Simulation summary

| Crystal | Symmetry | Case | Functional | Remark | Engineering strain at the peak of the tensile stress–strain curve [%] |
|---|---|---|---|---|---|
| PtSi | Pnma | MnP-type structure, axes b < a < c, in tension along [100], other stresses relaxed | RPBE | not checked against measurements; in r2SCAN the structure is unstable, or nearly so, even before it's strained; earlier instabilities weren't tested | 12.5 |